DFT results

Q: What does HSE06 hybrid DFT give for a dangling bond on an O atom bonded to one Si, near the interface between SiO2 and Si(001), model 4 (distance from interface 1 into the amorphous SiO2: 7.4 Å) (remark: one site in one model)?
A: The net spin moment (charge state -1) is 0.00 μB, the length of the O atom's shortest bond, to Si (charge state -1) is 1.526 Å and the intrinsic atomic orbital (IAO) charge of the O atom (charge state -1) is -1.04 e.

Task: estimate the rev-vdW-DF2 result for the band of the wag of CH2 bonded to C and N (mixed with the umbrella of CH3 bonded to C; 3 modes per cell) at the reacting site after the step Si-H* + Hf(NEtMe)4 → Si-Hf(NEtMe)3* + HNEtMe on 2×1-reconstructed (100) face of silicon with one hydrogen atom chemisorbed on every dimer atom (cell covering 1.2 square nanometres) (remark: not checked against measurements; the product may have lower forms).
Answer: infrared intensity (per cell, field normal to the surface) 4.7 km/mol

Q: What does r2SCAN+rVV10 give for one copper atom on a free-standing, defect-free graphene sheet (remark: not checked against measurements)?
A: The barrier to pass through the sheet from where it lands is 8.56 eV.

Q: What does optB88-vdW//rev-vdW-DF2 give for the reaction Ru(chd)* + O* → Ru* + cyclo[CH(O)CH2CH2CHCHCH]* on Ru(10-15) (chd: 1,3-cyclohexadiene) (remark: this method puts whole depositions too far uphill)?
A: The reaction energy (each species adsorbed separately) is 1.24 eV.

Task: estimate the HSE06 on r2SCAN+rVV10 geometries result for zinc blende AlN doped with 8.33% B on the cation sites (stress-free, Al44B4N48 SQS supercell, one configuration) (remark: not checked against measurements).
Answer: energy relative to the wurtzite phase 48.5 meV per formula unit

Q: What does LAK on r2SCAN geometries give for a Ga atom (bonded to 4 O; 3.84 Å from the defect) at an O vacancy (charge +2; the missing O was bonded to 3 Ga; nearest metals Ga at 2.1 Å, Ga at 2.4 Å, Ga at 3.0 Å, Ga at 3.2 Å and Ga at 3.5 Å) in Ga2O3 in the amorphous state (remark: such values missed their lab check; a learned potential made the glass; the structure isn't a minimum in HSE06; includes a lasting rearrangement of the glass)?
A: The quadrupole coupling C_Q of ⁷¹Ga is 33.3 MHz.

Task: estimate the DD-RSH-CAM result for vanadium at the Ga position in ZnInGaO4 in R3m, rhombohedral (remark: less sure for a partly filled d or f shell; the host's gap may be too wide; this method missed its lab check).
Answer: transition level above valence band (+2/+1) 1.56 eV, transition level below conduction band (+2/+1) 2.91 eV, transition level above valence band (+1/0) 2.82 eV and transition level below conduction band (+1/0) 1.65 eV

Task: estimate the r2SCAN meta-GGA result for SiC in P6_3mc, hexagonal (4H, strained along the (11-20) normal, no Poisson relaxation).
Answer: volume change (at 1.2% tensile strain) 1.2 %, volume change (at 3% tensile strain) 3.0 %, volume change (at 6% tensile strain) 6.0 %, volume change (at 9% tensile strain) 9.0 %, volume change (at 12% tensile strain) 12.0 % and volume change (at 15% tensile strain) 15.0 %

Task: estimate the DFT-LDA result for Nd-substituted polar orthorhombic HfO2 with Nd on 6.25% of cation sites and 1.56% of the O sites vacant to compensate it (zero stress, single Hf30Nd2O63 SQS, single domain, axis 1 ∥ long axis, axis 3 ∥ P (fluorite reference)) (remark: not checked against measurements).
Answer: piezoelectric constant d33 -3.1 pm/V, piezoelectric constant d31 -1.1 pm/V, piezoelectric constant d32 -2.2 pm/V, piezoelectric constant d15 -1.7 pm/V, piezoelectric constant d24 7.5 pm/V and piezoelectric constant d33,f of a clamped film (along c) -4.22 pm/V

Q: What does optB88-vdW//rev-vdW-DF2 give for MoCl5 adsorbed on Mo(110) precovered with 10.7 NH per nm² (1.12 nm² cell) (remark: the same calculation in rev-vdW-DF2 missed its lab check on clean surfaces; the layer rearranges into a higher form than its reference, and a lower one may exist; an adsorbed state may be short-lived)?
A: The adsorption energy (negative if bound) is -3.01 eV.

Task: estimate the ωB97X-D3(BJ) result for gaseous BMeCl⁻ (singlet, anion of: chloro(methyl)boron).
Answer: Hirshfeld charge on the B atom -0.39 e, Hirshfeld charge on the methyl ligand -0.28 e and Hirshfeld charge on the Cl atom -0.33 e

Q: What does HSE06 on r2SCAN geometries give for an H atom (neighbours In at 1.79 Å (which has 5 O), Ga at 1.83 Å (4 O); nearest O at 2.33 and 2.38 Å) at interstitial H (charge -1; as H on metal; nearest metals In at 1.8 Å, Ga at 1.8 Å, Zn at 2.8 Å, Ga at 3.0 Å and In at 3.1 Å) in amorphous multicomponent oxide with In, Ga and Zn cations in a mole ratio of 2:3:1 (remark: such values missed their lab check, which had only other elements; a learned potential made the glass; usually not the lowest form at this charge)?
A: The quadrupole coupling C_Q of ²H is 0.078 MHz and the field-gradient asymmetry η is 0.15.

Q: What does optB88-vdW//r2SCAN+rVV10 give for an inhibitor layer of p-toluidine (bound by toluidine + OH* → C7H8N* + H2O) on non-crystalline SiO2 with 4.1 surface OH groups per square nanometer (cell footprint 1.45 nm²) (remark: r2SCAN+rVV10 missed its lab check on layers' densities and losses; one patch of a glass that a learned potential made; the slab has a lower form; this layer may not form)?
A: The reaction energy per added molecule (from 0 to 0.7 per nm²) is -0.11 eV, the reaction energy per added molecule (from 0.7 to 1.4 per nm²) is -0.07 eV, the reaction energy per added molecule (from 1.4 to 2.1 per nm²) is -0.04 eV and the reaction energy per added molecule (from 2.1 to 2.8 per nm²) is 0.04 eV.

Task: estimate the HSE06 ΔSCF on r2SCAN+rVV10 geometries result for a surface Hf atom (bonded to 6 O, and to Cl of the adsorbate; 1.7 Å below the adsorbate-free surface's top heavy atom) beside the adsorbed product of the step O-H* + O-HfCl3* → (O)2HfCl2* + HCl (earlier: HfCl4 binds at O-H and loses Cl as HCl) on hydroxyl-covered monoclinic HfO2(-111) with OH densities of 2.3 nm⁻² (terminal) and 2.3 nm⁻² (bridging) (coverage 0.76 × 10¹⁴ cm⁻²) (remark: its lab check passed, but had no case like this; the product may have lower forms; less sure for a transition metal in a compound).
Answer: core-level Hf 4f7/2 binding-energy shift (relative to the substrate's own line) 0.39 eV

Q: What does r2SCAN ΔSCF on r2SCAN+rVV10 geometries give for a C atom (bonded to 2 O and C) of intact adsorbed EtCOOH on adsorbate-free Cu(111) (coverage 1.14 × 10¹⁴ cm⁻²) (remark: not checked against measurements)?
A: The core-level C 1s binding-energy shift (relative to C bonded to 2 O and C in gaseous EtCOOH, after adding the adsorbate-free surface's work function) is -2.33 eV, the initial-state part of the C 1s shift (relative to C bonded to 2 O and C in gaseous EtCOOH, after adding the adsorbate-free surface's work function) is 1.54 eV and the final-state (screening) part of the C 1s shift (relative to C bonded to 2 O and C in gaseous EtCOOH, after adding the adsorbate-free surface's work function) is -3.87 eV.

Task: estimate the r2SCAN+rVV10 result for titanium-doped HfO2 in the polar Pca2_1 phase, Ti on 6.25% of cation sites ((111) thin film, in-plane biaxial strain -3%, one Hf30Ti2O64 quasirandom supercell, homogeneous ferroelectric switching with the path passing through the tetragonal polymorph) (remark: this method missed its lab check; real films switch at far lower fields).
Answer: intrinsic coercive field from the path's steepest slope (forward) 11.6 MV/cm and intrinsic coercive field from the path's steepest slope (backward) 12.1 MV/cm